r²SCAN+rVV10 on rescaled r²SCAN geometries gives Ar trapped at a vacancy of Al in rhodium aluminide in Pm-3m (Ar with 8 Rh and 6 Al neighbors) (remark: not checked against measurements; the small cell strains the interstitial, raising its energy) a vacancy trapping energy of interstitial argon neglecting zero-point energy (positive when trapping is favorable) of 7.21 eV and an Ar–vacancy binding energy (relative to interstitial Ar, positive for attraction, with r2SCAN ZPE correction) of 7.22 eV.